| compound | case | theory | remark | result |
|---|---|---|---|---|
| a free-standing (101) film of 8 cation layers cut from polar orthorhombic (Pca21) Hf0.5Zr0.5O2 | polar axis c, Hf and Zr in alternate planes, with 1 × (O replaced by NH) on each face per 37 Å² cell | r²SCAN+rVV10 | not checked against measurements; sensitive to the arrangement of H; the k-mesh can miss a band edge | ionisation energy of the positively polarised face 4.69 eV; ionization energy of the negative polar surface 6.28 eV; χ (P⁺ surface) 1.75 eV; electron affinity E_vac − EC on the side with negative bound polarization charge 3.35 eV; calculated electronic band gap (counting any surface states) 2.94 eV |
| sinoite (disilicon dinitride oxide) | O vacancy, charge -2, atom: N with 3 Si at 1.67 to 1.77 Å, 2.8 Å from the defect | PBEsol ΔSCF on r²SCAN geometries | such values missed their lab check | ΔEB(N 1s) relative to the perfect crystal -2.51 eV |
| CH₃NC(CH₃)NCH₂_ads on ruthenium (0001) | - | rev-vdW-DF2 | this method missed its lab check on binding energies | adsorption free energy in the harmonic approximation at 200 °C and 10 Pa -1.94 eV; adsorption free energy in the harmonic approximation at 300 °C and 10 Pa -1.64 eV; adsorption free energy in the harmonic approximation at 400 °C and 10 Pa -1.35 eV |
| Cl substituting for Cu at the (101)[010] symmetric tilt grain boundary in θ-CuAl₂ | solute coverage 4.34 atoms/nm² | r²SCAN + Landauer transport | this method missed its lab check on pure metals' clean boundaries; a lower structure of the clean boundary exists; the solute changed the boundary's structure | increase in resistance-area product over the clean boundary 0.289 fΩ m²; RA 0.959 fΩ m²; average probability of electron reflection 48.4 %; ballistic Landauer conductance per unit area 0.5047 ×10¹⁵ S/m² |
| ZnO (P63mc) at a doping level of 1.2×10²¹ cm⁻³ (2.78% substitution of O by F) | neutral dopants arranged periodically, fixed undoped r2SCAN cell, without spin-orbit interaction | LAK on r²SCAN geometries | not checked against measurements | EF relative to the CB edge (undoped host, rigid bands, equal number of added electrons) 1.181 eV; Fermi-level DOS of the undoped crystal in the rigid-band approximation (RBA) at the same electron density n 2e+21 per eV per cm³ |
| a-Si₃N₄ surface bearing 4.3 NH₂ groups and 4.3 NH groups per nm² | reaction N-H* + SiH(NMe2)3 → N-SiH(NMe2)2* + HNMe2 (SiH(NMe2)3 = tris(dimethylamino)silane), lateral cell area 1.16 nm², under 10 Pa of gas | transition-state theory on optB88-vdW//r²SCAN+rVV10 | r2SCAN+rVV10 missed its lab check on sticking probabilities; its edge-sharing tetrahedra may be unusually reactive; one patch of a glass that a learned potential made; the adsorbed and transition states count from slightly different forms of the surface; the slab has a lower form | Arrhenius activation energy at 250 °C, relative to the adsorbed state 1.21 eV; lg(k/s⁻¹) for the reaction starting from the adsorbed state, 250 °C -0.1 |
| wurtzite GaN with Yb on 16.7% of the cation sites | stress-free, one quasi-random Ga40Yb8N48 cell, single domain | r²SCAN+rVV10 | - | clamped-ion term e33^(0) -0.85 C/m2; e33, ionic part 2.16 C/m2; elastic stiffness coefficient C33, clamped-ion contribution 398 GPa |
| a-HfO₂ slab with 6.7 surface OH per nm² | reaction [C4H9S]* + Ru(tmm)(CO)3 → [C4H9S]Ru(tmm)(CO)2* + CO (Ru(tmm)(CO)3 = tricarbonyl(trimethylenemethane)ruthenium) at a full inhibitor layer of butanethiol (bound by BuSH + OH* → C4H9S* + H2O; 3.3 per nm²), lateral cell area 1.19 nm², under 10 Pa of gas | transition-state theory on optB88-vdW//r²SCAN+rVV10 | not checked against measurements; an unconfirmed saddle; one patch of a glass that a learned potential made; with estimated vibrations | log10 of the net rate per site in s⁻¹ at 150 °C, ignoring competing reactions -9.7; log10 of the net rate per site in s⁻¹ at 250 °C, ignoring competing reactions -7.8; log10 of the net rate per site in s⁻¹ at 350 °C, ignoring competing reactions -6.5 |
| F on O's site in amorphous In-Ga-Zn oxide (In:Ga:Zn = 2:1:3) | at an O site originally bonded to Zn at 1.98 Å, Zn at 2.08 Å, In at 2.17 Å, In at 2.22 Å | r2SCAN meta-GGA | a learned potential made the glass; not checked against measurements; one site in one model | energy change on filling the oxygen vacancy from ½F₂ (charge 0 before and +1 after, Fermi level at the conduction band edge, negative if favourable) -5.46 eV; energy change on filling the oxygen vacancy from ½F₂ (charge +2 before and +1 after, Fermi level at the conduction band edge, negative if favourable) -4.69 eV |
| otherwise Br-terminated Si(001)-(2×1) | reaction BH3(g) → BH2* + H* (dissociative adsorption) at the two atoms of one dimer (bare Si and bare Si), surface cell area 2.36 nm² | HSE06-D3(BJ)//r²SCAN+rVV10 | not checked against measurements | reaction energy from separated reactants to product -2.28 eV |
| AlN:In (8.33 cat%), layered hexagonal structure with the layers fixed flat | Al₄₄In₄N₄₈ SQS supercell, one configuration, coherent with wurtzite (0001) at +1% biaxial strain | DFT-LDA | the same calculation in HSE06 missed its lab check | calculated electronic band gap (counting any defect levels) 3.07 eV |
| scission of surface-bound CH₃NCH into surface-bound CH₃N and CH on the Al/Ni termination of NiAl(110) | - | harmonic transition-state theory on optB88-vdW//rev-vdW-DF2 | the same calculation in rev-vdW-DF2 missed its lab check on barriers | log₁₀ of the forward rate constant kf (s⁻¹) at 200 °C 3.0; log₁₀ of the forward rate constant kf (s⁻¹) at 300 °C 4.8; log₁₀ of the forward rate constant kf (s⁻¹) at 400 °C 6.0; log10 of the site-normalized backward rate constant in s⁻¹ at unit coverages, 300 °C 1.9 |
| amorphous phase of In-Ga-Zn-O with 10:1:1 cation stoichiometry | O atom (bonded to 4 In; 2.90 Å from the defect) at interstitial H (charge -1; as a hydroxyl; nearest metals In at 2.6 Å, Zn at 2.6 Å, In at 2.7 Å, In at 2.8 Å and Zn at 2.9 Å) | r2SCAN meta-GGA | such values missed their lab check; a learned potential made the glass; it may ionize in a larger cell; metals trap two of the electrons, and in HSE06 such forms are almost never as stable as charge +1 | ¹⁷O QCC (C_Q) 3.85 MHz; EFG asymmetry parameter η 0.12 |
| amorphous-phase InGaZnO₄ | O atom (bonded to 1 Ga and 2 Zn; 2.96 Å from the defect) at an O vacancy holding one H (charge -1; as H on metal; the missing O was bonded to 3 In and 1 Zn; nearest metals Zn at 1.6 Å, In at 1.9 Å, In at 2.4 Å, In at 2.4 Å and Ga at 3.5 Å) | r2SCAN meta-GGA | not checked against measurements; a learned potential made the glass; metals trap two of the electrons, and in HSE06 such forms are almost never as stable as charge +1; without the cell's charged background, about 0.2 eV higher per unit of positive charge; with the core hole its sign may differ | initial-state chemical shift of the O 1s binding energy from its mean in the defect-free film 0.17 eV; ΔEB(O 1s, initial state) with respect to the same site in the defect-free cell -0.20 eV |
| gas-phase reaction ZrCp2Cl2 + H2O → ZrCpCl2(OH) + CpH | - | CCSD(T)//PBE0-D3(BJ) | not checked against measurements | ΔrH(298 K) 34.1 kJ/mol |
| free-standing (101) slab of tetragonal (P42/nmc) HfO₂ with 6 cation layers | indexed to lattice parameters 3.6, 3.6 and 5.2 Å, clean slab, each 45 Å² surface cell containing 1 O vacancy and 2 Dy on second-cation-layer Hf sites | r²SCAN+rVV10 | not checked against measurements; the doped film is only metastable | solution energy (taking up bixbyite Dy2O3 and giving off monoclinic HfO2) -0.690 eV per Dy; ΔE_vac(doped) − ΔE_vac(undoped) with ΔE_vac taken as dopant-side face minus far face -1.13 eV |
| amorphous phase of In-Ga-Zn-O with 3:2:1 cation stoichiometry | O atom (bonded to 3 In at 2.07 to 2.13 Å), melt-quench model no. 2, without defects | HSE06 on r²SCAN geometries | such values missed their lab check; a learned potential made the glass | ¹⁷O QCC (C_Q) 6.39 MHz |
| dissociative electron attachment to gas-phase MoF(OH) forming OH⁻ and MoF | - | ωB97M-V//ωB97X-D3(BJ) | not checked against measurements | minimum energy thermochemically required for the reaction at 0 K 2.46 eV |
| reaction Rh(acac)3* → Rh(CH3C(O)CHC(CH2)O)(acac)2* + H* on Rh(111) precovered with 2.5 CH3 per nm² | 1.57 nm² cell, acac: acetylacetonate | optB88-vdW//rev-vdW-DF2 | the same calculation in rev-vdW-DF2 missed its lab check on clean surfaces' barriers; the search may have missed a lower arrangement of the layer; any barrier to entering the layer is left out | transition-state energy relative to the gas-phase reactant -2.18 eV |
| elementary step Al(C₂H₅)Cl₂* → Al(C₂H₅)Cl* + Cl* at the Al/Rh-terminated (110) surface of RhAl | - | optB88-vdW//rev-vdW-DF2 | the same calculation in rev-vdW-DF2 missed its lab check | energy barrier for the surface reaction from the adsorbed initial state 0.10 eV; transition-state energy relative to the gas-phase reactant -1.83 eV |
| amorphous phase of In-Ga-Zn-O with 2:3:1 cation stoichiometry | Zn atom (bonded to 4 O; 3.88 Å from the defect) at interstitial H (charge -1; as H on metal; nearest metals Ga at 1.5 Å, Ga at 1.9 Å, Ga at 3.1 Å, Ga at 3.6 Å and In at 3.8 Å) | r2SCAN meta-GGA | such values missed their lab check; a learned potential made the glass; usually not the lowest form at this charge; includes a lasting rearrangement of the glass | QCC C_Q for Zn-67 23.5 MHz; EFG asymmetry parameter η 0.24 |
| a-GaZnO (Ga:Zn = 5:1) | Ga atom (bonded to 4 O; 3.56 Å from the defect) at an O vacancy (charge 0; the missing O was bonded to 3 Ga; nearest metals Ga at 1.5 Å, Ga at 1.9 Å, Ga at 2.5 Å, Ga at 3.1 Å and Ga at 3.5 Å) | r2SCAN meta-GGA | not checked against measurements; a learned potential made the glass; with the core hole its sign may differ | initial-state chemical shift of the Ga 1s binding energy from its mean in the defect-free film -0.57 eV; ΔEB(Ga 1s, initial state) with respect to the same site in the defect-free cell 0.03 eV |
| clean (2×1)-reconstructed Si₀.₅Ge₀.₅(001) under −2.0% epitaxial strain, matched to Si | reaction Si2H6(g) → Si2H5* + H* (dissociative adsorption) at the two atoms of one dimer (bare Ge and bare Ge), surface cell area 2.36 nm² | RPBE//r²SCAN+rVV10 | r2SCAN+rVV10 missed its lab check on barriers; one random arrangement of the alloy | transition-state energy relative to the adsorbed state 0.60 eV; TS energy vs. separated reactants 0.80 eV; ΔE‡_rev 1.54 eV; overall kinetic barrier (largest cumulative energy climb between any state and a later one) 0.80 eV |
| clean Cu(111) | reaction Ru(EtCp)2 → C14H17Ru* + H* (by C-H scission; Ru(EtCp)2 = bis(ethylcyclopentadienyl)ruthenium) at a full inhibitor layer of 1-octanethiol (bound by OctSH → C8H17S* + ½ H2; 6.1 per nm²), less one molecule per cell,, lateral cell area 1.48 nm², under 10 Pa of gas | transition-state theory on optB88-vdW//r²SCAN+rVV10 | not checked against measurements; a structure isn't fully relaxed; from a constrained structure, not a true saddle; with estimated vibrations | lg(k/s⁻¹) for the reaction starting from the adsorbed state, 250 °C -23.2 |